Computed values

bare copper(111), HfI4 adsorbed on a full inhibitor layer of butanethiol (bound by BuSH → C4H9S* + ½ H2; 6.1 per nm²), simulation cell cross-section 1.48 nm²
functional: r2SCAN+rVV10
nearest-neighbour distance from the molecule's Hf to inhibitor H: 3.40 Å
vertical distance of the precursor's Hf above the undisturbed layer's highest heavy atom: 4.2 Å
net Bader charge on the adsorbed molecule: -0.04 e

aqueous oxidation of the Si-Si bond of Si(OH)3-SiH3 (a cluster model of silicon) by H2O2 with H3O⁺, stepwise oxidation mechanism, with 3 additional explicit waters, etchant as a preformed complex at 1 M
functional: PBE0-D3(BJ)/SMD//B3LYP-D4
remark: this method missed its lab check
Gibbs free energy barrier at 25 °C (largest rise from the reactants or any preceding minimum): 77.7 kJ/mol
log10 of the per-bond transition state theory rate in s⁻¹ at 25 °C with 1 M preformed etchant complex: -0.8

monoclinic ZrO2(-111), hydroxylated (4.5 bridging OH per nm²), reaction O-H* + Ru(tmm)(CO)3 → O-Ru(CO)3(tmm·H)* (Ru(tmm)(CO)3 = tricarbonyl(trimethylenemethane)ruthenium) at a full inhibitor layer of 3-hexyne (bound by hexyne + H* → C6H11*; 3.0 per nm²), simulation cell cross-section 1.33 nm²
functional: r2SCAN+rVV10
remark: not checked against measurements; a higher saddle may lie on the way
TS energy relative to separated reactants: 3.02 eV
barrier height measured from the adsorbed state: 3.49 eV
TS energy on the inhibited surface relative to that on the uninhibited surface, each at its best site: 2.80 eV

In(CH3)3* on clean GaAs(110), undissociated, 0.74 molecules/nm²
functional: HSE06-D3//r2SCAN+rVV10
remark: the same calculation in r2SCAN+rVV10 missed its lab check; partly dissociated, with a bond stretched by over 18%; at best metastable, as a reacted form is lower in r2SCAN+rVV10
adsorption energy (negative if bound): -1.66 eV

am-InGaZnO4, Zn atom (neighbours O at 1.99, 2.02 and 2.16 Å; H at 1.72 and 1.96 Å; nearest metal In at 2.87 Å; 1.72 Å from the defect) at an O vacancy holding two H (charge 0; as two H on metals; the missing O was bonded to 3 In and 1 Zn; nearest metals In at 1.8 Å, Zn at 2.0 Å, In at 2.2 Å, In at 2.6 Å and Ga at 3.5 Å)
functional: HSE06 ΔSCF on r2SCAN geometries
remark: not checked against measurements; a learned potential made the glass; includes a lasting rearrangement of the glass
Zn 2p XPS binding energy shift vs. the mean over Zn atoms in the defect-free film: 0.67 eV

OH-terminated α-cristobalite SiO2(101) with 4.9 single Si-OH groups per nm², band of the rock of CH3 bonded to N (mixed with the symmetric N-C stretch of CH3 bonded to N; the 5th highest in wavenumber of 5 such; one mode per cell) at the reacting site after the step O-H* + SiMe2(NMe2)2 → O-SiMe(NMe2)2* + CH4, supercell cross-section 1.6 nm²
functional: r2SCAN+rVV10
remark: not checked against measurements; the product may have lower forms
infrared intensity I⊥ (per cell, field perpendicular to the surface plane): 52 km/mol

a parallel bilayer of H-MoTe2 sliding from AbA BcB to AbA CaC stacking, under a vertical pressure of 8 GPa, sites lettered from the bottom, anions in capitals
functional: DFT-LDA
remark: not checked against measurements
monolayer 2D elastic constant C11: 96.5 N/m
monolayer 2D elastic constant C12: 20.2 N/m

H/Si(100)-(2×1) (1 ML, one H per dimer atom), C atom (in C7H7O; bonded to 3 C) of reacted benzaldehyde (turned into C7H7O (with H from the slab, on Si)), areal coverage of 0.85 per square nanometer
functional: HSE06 ΔSCF on r2SCAN+rVV10 geometries
remark: not checked against measurements; other products may be lower
core-level C 1s binding-energy shift (relative to C bonded to 3 C in gaseous benzaldehyde): -1.46 eV

hydroxylated monoclinic HfO2(-111), with 2.3 terminal OH and 2.3 bridging OH per nm², Si atom (bonded to 3 H and N; one of 2 alike) of intact adsorbed trisilylamine, coverage 0.76 per nm²
functional: HSE06 ΔSCF on r2SCAN+rVV10 geometries
remark: its lab check passed, but had no case like this
Si 2p3/2 XPS peak position on a binding-energy scale zeroed at the adsorbate-free surface's vacuum level and calibrated with one measured line: 105.55 eV

gaseous SnMe(OH), name: hydroxo(methyl)tin
functional: ωB97M-V without VV10//ωB97X-D3(BJ)
remark: not checked against measurements
electronic contribution to the mean static polarizability: 9.43 Å3

alpha-aluminium oxide, In replacing Al, off-centre In configuration, q = -2, n_def = 1 × 10^20 cm^-3, phonon–electron scattering omitted, directional avg.
functional: HSE06 (partly with r2SCAN force constants) + T-matrix and Boltzmann transport
remark: the same calculation in r2SCAN missed its lab check on dopants that give free carriers; the defect's scattering is probably a little low; may not be converged in the phonon mesh
drop in κ_lat at T = 300 K: 35 %
additional thermal resistivity at 300 K: 15 m K/kW

hydroxylated β-Ga2O3(010), with 5.8 terminal OH and 5.8 bridging OH per nm², after replacing 8.7 OH per nm² by Br, 1.37 nm² cell
functional: r2SCAN+rVV10
remark: a rebuilt layer, which a real surface needn't reach
energy of the highest occupied electronic state in the slab's upper half, with the vacuum level at zero: -7.56 eV
E_CBM − E_vac for the slab's top half: -5.24 eV

normal spinel magnesium aluminum oxide, Li replacing Mg
functional: HSE06 hybrid DFT
remark: a lower state may be missing; not checked against measurements
zero-phonon line for electron capture in charge state 0: 6.23 eV
Franck–Condon relaxation energy on electron trapping by the 0 charge state: 1.55 eV
average phonon energy ⟨ħω⟩ for electron trapping at a defect of charge 0: 77 meV
lower bound on the electron–phonon coupling strength (Huang–Rhys S) for electron capture at defect charge 0: 20.2
classical barrier for electron capture by multiphonon emission at a center of charge 0: 3.55 eV
emission peak energy for radiative electron capture in charge state 0: 4.68 eV

strained Si0.75Ge0.25(001)-(2×1):H, lattice-matched in plane to Si (−1.0%), with the reaction site excluded from the H coverage, reaction SiHCl3(g) → SiHCl2* + Cl* (dissociative adsorption; SiHCl2 goes to the Ge atom and Cl to the Si atom) at the two atoms of one dimer (bare Si and bare Ge), periodic surface cell, 2.36 nm²
functional: transition-state theory on HSE06-D3(BJ)//r2SCAN+rVV10
remark: r2SCAN+rVV10 missed its lab check on barriers; one random arrangement of the alloy
log10 of the surface reaction rate constant in s⁻¹, starting from the adsorbed state, at 800 °C: 10.6
log10 of the surface reaction rate constant in s⁻¹, starting from the adsorbed state, at 1000 °C: 10.7

B2 LaZn, relaxed using the r2SCAN functional
functional: LAK
remark: the lattice has imaginary phonons at 295 K in one or more functionals
specific Sharvin conductance, (001) plane: 0.560 ×10¹⁵ S/m²
specific Sharvin conductance, (110) plane: 0.610 ×10¹⁵ S/m²
specific Sharvin conductance, (111) plane: 0.626 ×10¹⁵ S/m²

amorphous Ga-Zn oxide (Ga:Zn = 1:5), O atom (bonded to 1 Ga and 3 Zn; 3.22 Å from the defect) at an O vacancy (charge 0; the missing O was bonded to 4 Zn; nearest metals Zn at 1.5 Å, Zn at 1.7 Å, Zn at 2.0 Å, Zn at 2.1 Å and Zn at 2.8 Å)
functional: HSE06 on r2SCAN geometries
remark: such values missed their lab check; a learned potential made the glass
¹⁷O quadrupole coupling C_Q (eQV_zz/h): -1.76 MHz

Si-terminated tetragonal MoSi2(112) with one Mo atom 3.1 Å below the surface replaced by W
functional: rev-vdW-DF2
remark: this method missed its lab check on pure metals
substitution energy of W for Mo relative to bulk W and bulk Mo: 0.47 eV
energy of segregation from the corresponding site 5.0 Å deep to this site (negative if favorable): 0.01 eV

wurtzite Al0.83Sc0.17N doped with 2.08% La on the cation sites, no applied stress, one SQS realization with cell contents Al39Sc8LaN48
functional: GGA-PBEsol
remark: the same calculation in r2SCAN+rVV10 missed its lab check
high-frequency dielectric constant perpendicular to the c axis: 5.15
εzz^∞ (z ∥ c): 5.36

one Sb atom on free-standing monolayer 1H-MoS2 with O in place of both S atoms of one column, where it lands
functional: r2SCAN+rVV10
Bader charge of Sb: 0.14 e
atomic moment of antimony by Hirshfeld analysis: 2.62 μ_B
total spin moment M_tot: 3 μ_B
shortest Sb–O interatomic distance: 2.91 Å

POF3* dissociation to PF3* + O* at the (111) surface of rhodium
functional: RPBE//rev-vdW-DF2
remark: not checked against measurements
reaction energy E_rxn, non-interacting separate adsorbates: -0.86 eV

gaseous Ta(NEt)Cl3⁺, doublet, cation of: trichloro(ethylimido)tantalum
functional: ωB97X-D3(BJ)
minimum Hirshfeld spin population on any Cl atom: -0.01
maximum Hirshfeld spin population on a single Cl atom: 0.05

amorphous In-Ga-Zn oxide (In:Ga:Zn = 5:1:6), O atom (neighbours Zn at 1.96 Å (which has 4 O), In at 2.11 Å (6 O), Zn at 2.13 Å (5 O), In at 2.14 Å (4 O); 3.0 Å from the defect) at an O vacancy (charge +1; the missing O was bonded to 3 In and 1 Zn; nearest metals Zn at 1.8 Å, In at 2.3 Å, In at 2.5 Å, In at 2.8 Å and In at 2.9 Å)
functional: HSE06 on r2SCAN geometries
remark: a learned potential made the glass; it may ionize in a larger cell; this form is never the stable one in HSE06
l = 0 component of the spin population in the atom's PAW augmentation sphere: 0.008 electrons
p component of the local spin magnetization in the PAW sphere: 0.072 electrons

CH2N* dissociation to CH2* + N* on the RhAl(110) surface exposing both Al and Rh
functional: rev-vdW-DF2
remark: not checked against measurements
reaction energy E_rxn, non-interacting separate adsorbates: 1.01 eV

gas-phase dissociative electron attachment e⁻ + LaH(NHMe)2 → La(NHMe)2⁻ + H
functional: PBE0-D3(BJ)//ωB97X-D3(BJ)
remark: not checked against measurements
thermochemical threshold Eth(0 K): 2.20 eV

gaseous In(SiH3)⁺, doublet, cation of: (silyl)indium
functional: ωB97X-D3(BJ)
E_ZPE: 0.639 eV
lowest harmonic vibrational frequency: 183 1/cm
highest harmonic vibrational frequency: 2312 1/cm

SiO2 on Si(001), Si atom (bonded to 3 O at 1.62 to 1.64 Å and 1 Si at 2.57 Å; 1.3 Å from the defect's centre; 1.2 Å into the amorphous SiO2 from the interface) at an O vacancy (charge 0; 0.5 Å into the amorphous SiO2 from the interface) in a stack
functional: HSE06 hybrid DFT
remark: one small model of the interface
Si IAO charge (ground state): 1.43 e

clean TiN(100), reaction benzaldehyde → C7H6O* (in which its C bonds to the surface's N), simulation cell cross-section 1.16 nm²
functional: optB88-vdW//r2SCAN+rVV10
remark: r2SCAN+rVV10 missed its lab check on barriers
barrier height measured from the adsorbed state: 1.00 eV
TS energy relative to separated reactants: -1.06 eV

gas-phase dissociative ionization e⁻ + IrCp(PH3) → IrCp⁺ + PH3 + 2 e⁻
functional: r2SCAN-D4//ωB97X-D3(BJ)
remark: not checked against measurements
thermochemical threshold Eth(0 K): 9.11 eV

interstitial K in borosilicate glass at 4 B : 15 Si, EF = (E_VBM + E_CBM)/2
functional: r2SCAN+rVV10 on r2SCAN geometries
remark: not checked against measurements; the glass is a bond-switching model
most stable charge state: 1 e

amorphous Si3N4 with 4.3 NH2 and 4.3 NH per nm², carrying the product of Mo(C6H6)2 → Mo(C6H6)* + C6H6, reaction Mo(C6H6)* + H2 → MoH(C6H6·H)*, simulation cell cross-section 1.16 nm²
functional: HSE06-D3(BJ)//r2SCAN+rVV10
remark: not checked against measurements; a lower path may exist; its edge-sharing tetrahedra may be unusually reactive; one patch of a glass that a learned potential made; the precursor's own reaction is doubtful; the slab has a lower form
TS energy relative to separated reactants: 0.63 eV

(43-72) twin boundary in hcp Ru
functional: r2SCAN meta-GGA
maximum interstitial hole radius (hole center to nearest nucleus): 2.19 Å

atomic I adsorbed on Al/Ni-terminated NiAl(110) precovered with 4.3 I per nm², cell cross-section 0.94 nm^2
functional: rev-vdW-DF2
remark: this method missed its lab check on clean surfaces
adsorption energy E_ads (negative = bound): -2.33 eV
ΔE_ads relative to the clean surface (positive = weaker adsorption): 0.41 eV